a wurtzite-phase Al₀.₆₇Sc₀.₃₃N(0001) layer between two aluminum (111) contacts held at the same potential (8 cation monolayers, alloy ordered with zigzag chains of the minor cation, misfit taken up by straining the fcc Al, atomically abrupt interfaces, no domain walls, numbering starts at the interface with negative polarization charge) was studied in r2SCAN+rVV10 (remark: not checked against measurements; an electrode reconstructed), where its out-of-plane polar cation-anion offset in cation plane 1 equals 0.49 Å, its out-of-plane polar cation-anion offset in cation plane 2 equals 0.51 Å, its out-of-plane polar cation-anion offset in cation plane 3 equals 0.52 Å, its out-of-plane polar cation-anion offset in cation plane 4 equals 0.51 Å, its out-of-plane polar cation-anion offset in cation plane 5 equals 0.51 Å and its out-of-plane polar cation-anion offset in cation plane 6 equals 0.51 Å.
Within B3LYP-D4/C-PCM, the first transition state in the aqueous cleavage of the In-O bond of In(OH)2(H2O)-OGa(OH)2(H2O) (a cluster model of an oxide of In, Ga, Zn or Sn, such as IGZO or ITO) by oxalic acid (3 further explicit waters, etchant at 1 mol/L, a path on which the metal first binds the new group; at this point: In-O forms) is found to have a In-O distance (bond to the leaving group) of 2.104 Å, a magnitude of the imaginary frequency of 114 cm-1, a In-O distance (forming bond) of 2.985 Å and an angle between the forming bond and the bond to the leaving group of 125 degrees.
Within optB88-vdW//rev-vdW-DF2, the reaction CH3CH2OH* → CH3CHOH* + H* on W(110) (remark: the same calculation in rev-vdW-DF2 missed its lab check) is found to have an activation barrier from the adsorbed reactant of 0.76 eV and an energy of the transition state relative to the gas-phase reactant of -0.25 eV.
one Mo atom on free-standing monolayer InSe with one Se vacancy in the upper face was studied in RPBE on r2SCAN+rVV10 geometries (remark: the same calculation in r2SCAN+rVV10 missed its lab check), where its binding energy (at its deepest site, against the free atom, positive if bound) equals 3.90 eV and its energy relative to an adatom on the pristine sheet (at its deepest site) equals -3.27 eV.